DFT results

Compound; System; Functional; Remark; Si 2p3/2 BE (vs. E_vac of the adsorbate-free surface, one-point calibration to experiment) [eV]
pristine (-111) facet of m-ZrO2; "Si atom (in C3H9OSi; bonded to O and 3 C) of reacted SiMe3(OH) (split into C3H9OSi (on Zr) and H (on O)), at a coverage of 0.75/nm²"; PBEsol ΔSCF on r2SCAN+rVV10 geometries; "its lab check passed, but had no case like this; other products may be lower"; 105.39
fluorinated wurtzite ZnO(10-10) with 11.9 F per nm²; Si atom (bonded to 3 C and Cl) of intact adsorbed SiMe3Cl, at a coverage of 0.75/nm²; r2SCAN ΔSCF on r2SCAN+rVV10 geometries; "its lab check passed, but had no case like this; the surface is metastable, as it has a lower form; at best metastable, as a reacted form is lower; a bond of the surface opens"; 107.82